DFT results

TiN (100), bare, inhibitor layer of 1,2,4-triazole (bound by triazole → C2H2N3* + ½ H2), in-plane cell area 1.78 nm²
functional: rev-vdW-DF2//r2SCAN+rVV10
remark: r2SCAN+rVV10 missed its lab check on layers' densities and losses
reaction energy per added molecule (from 0 to 0.6 per nm²): -1.77 eV
reaction energy per added molecule (from 0.6 to 1.1 per nm²): -1.73 eV
reaction energy per added molecule (from 1.1 to 1.7 per nm²): -1.73 eV
reaction energy per added molecule (from 1.7 to 2.2 per nm²): -1.80 eV
reaction energy per added molecule (from 2.2 to 3.4 per nm²): -1.69 eV
reaction energy per added molecule (from 3.4 to 3.9 per nm²): -1.72 eV

a-SiO$_2$ slab with 4.1 surface OH per nm², inhibitor layer of pyridine (bound by pyridine → pyridine*), in-plane cell area 1.45 nm²
functional: optB88-vdW//r2SCAN+rVV10
remark: r2SCAN+rVV10 missed its lab check on layers' densities and losses; one patch of a glass that a learned potential made; the slab has a lower form; this layer may not form
reaction energy per added molecule (from 0 to 0.7 per nm²): -1.32 eV
reaction energy per added molecule (from 0.7 to 1.4 per nm²): -1.02 eV

clean Cu(111), ordered monolayer of the sulfonic acid C18H38O3S (R-SO3H → RSO3* + ½ H2, R = octadecyl)
functional: rev-vdW-DF2
remark: not checked against measurements; a small difference, which magnifies errors
reaction energy per added molecule (on going from 3.64 to 4.55 per nm², negative if favourable): -2.9 eV
reaction energy per added molecule (on going from 4.55 to 5.21 per nm², negative if favourable): -1.8 eV

clean Ru(0001), ordered monolayer of the carboxylic acid C13H23F3O2 (R-COOH → RCOO* + ½ H2, R = 12,12,12-trifluorododecyl)
functional: BEEF-vdW on rev-vdW-DF2 geometries
remark: not checked against measurements; a small difference, which magnifies errors
reaction energy per added molecule (on going from 3.17 to 3.97 per nm², negative if favourable): -2.3 eV
reaction energy per added molecule (on going from 3.97 to 4.54 per nm², negative if favourable): -1.3 eV

clean monoclinic HfO$_2$(-111), ordered monolayer of the phosphonic acid C11H23O3P (R-PO(OH)2 → RPO3H* + H*, R = undec-10-enyl, H* on a surface anion)
functional: optB88-vdW on rev-vdW-DF2 geometries
remark: not checked against measurements; a small difference, which magnifies errors; at one density or more, a proton has passed between the heads, so the equation gives their average form; at one density or more, protons moved, so the layer isn't quite the equation's product
reaction energy per added molecule (on going from 2.29 to 4.58 per nm², negative if favourable): -2.8 eV

bare Mo(110), inhibitor layer of pyridine (bound by pyridine → C5H4N* + ½ H2), 1.54 nm² cell
functional: r2SCAN+rVV10
remark: this method missed its lab check on layers' densities and losses
reaction energy per added molecule (from 3.9 to 4.6 per nm²): -0.90 eV
reaction energy per added molecule (from 4.6 to 5.2 per nm²): 0.17 eV

β-phase Si$_3$N$_4$(0001) (areal densities: OH 6.0 nm⁻², NH 6.0 nm⁻²), ordered monolayer of the silanetriol C11H26O3Si (O-H* + R-Si(OH)3 → O-Si(OH)2R* + H2O, R = undecyl)
functional: BEEF-vdW on rev-vdW-DF2 geometries
remark: not checked against measurements; the silanes aren't cross-linked; a small difference, which magnifies errors
reaction energy per added molecule (on going from 2.00 to 4.00 per nm², negative if favourable): -0.3 eV

a-Al$_2$O$_3$ slab with 7.2 surface OH per nm², inhibitor layer of trichloro(propyl)silane (bound by Si(nPr)Cl3 + H* → SiC3H7Cl2* + HCl), in-plane cell area 1.11 nm²
functional: r2SCAN+rVV10
remark: this method missed its lab check on layers' densities and losses; one patch of a glass that a learned potential made; the slab has a lower form
reaction energy per added molecule (from 0 to 0.9 per nm²): -1.09 eV
reaction energy per added molecule (from 0.9 to 1.8 per nm²): -1.05 eV
reaction energy per added molecule (from 1.8 to 2.7 per nm²): -0.71 eV
reaction energy per added molecule (from 2.7 to 3.6 per nm²): 0.13 eV

Si(100)-(2×1):H with one H per dimer atom, inhibitor layer of butylphosphonic acid (bound by BuPO3H2 + H* → PC4H10O3* + H2), in-plane cell area 1.18 nm²
functional: HSE06-D3(BJ)//r2SCAN+rVV10
remark: r2SCAN+rVV10 missed its lab check on layers' densities and losses; this layer may not form
reaction energy per added molecule (from 0 to 0.8 per nm²): -1.19 eV
reaction energy per added molecule (from 0.8 to 1.7 per nm²): -1.67 eV
reaction energy per added molecule (from 1.7 to 2.5 per nm²): -1.71 eV
reaction energy per added molecule (from 2.5 to 3.4 per nm²): -1.54 eV
reaction energy per added molecule (from 3.4 to 4.2 per nm²): -1.82 eV
reaction energy per added molecule (from 4.2 to 5.1 per nm²): -1.04 eV

a-InGaZnO$_4$ slab with 6.9 surface OH per nm², inhibitor layer of butanethiol (bound by BuSH + OH* → C4H9S* + H2O), in-plane cell area 1.16 nm²
functional: rev-vdW-DF2//r2SCAN+rVV10
remark: r2SCAN+rVV10 missed its lab check on layers' densities and losses; one patch of a glass that a learned potential made; the slab has a lower form
reaction energy per added molecule (from 5.2 to 6 per nm²): 0.26 eV

bare rutile SnO2(110), ordered monolayer of the thiol C8H18S (R-SH → RS* + H*, R = octyl, H* on a surface anion)
functional: BEEF-vdW on rev-vdW-DF2 geometries
remark: not checked against measurements; sensitive to the slab's thickness; a small difference, which magnifies errors
reaction energy per added molecule (on going from 2.33 to 3.11 per nm², negative if favourable): -1.4 eV

clean W(110), inhibitor layer of chlorotrimethylsilane (bound by SiMe3Cl → SiC3H9* + Cl*), in-plane cell area 1.48 nm²
functional: r2SCAN+rVV10
remark: this method missed its lab check on layers' densities and losses; its electronic state is in doubt
reaction energy per added molecule (from 0 to 0.7 per nm²): -2.41 eV
reaction energy per added molecule (from 0.7 to 1.3 per nm²): -2.57 eV
reaction energy per added molecule (from 1.3 to 2 per nm²): -2.34 eV
reaction energy per added molecule (from 2 to 2.7 per nm²): -0.45 eV